First-principles data

Crystal & System & Method & Remark & Length of the breaking Al-Cl bond in the transition state [Å] & net charge on the adsorbate at the saddle point (Bader partitioning) [e] & ZPE(TS) − ZPE(reactant state) [eV] \\
\hline
decomposition of AlCl₃* to AlCl₂* + Cl* over Al/Co-terminated CoAl(110) in the presence of coadsorbed CO (6.6 nm⁻²) & 0.91 nm² of surface per periodic cell & rev-vdW-DF2 & the saddle has no imaginary mode on a rigid slab; the layer rearranges into a higher form than its reference, and a lower one may exist & 4.19 & -0.27 & -0.01 \\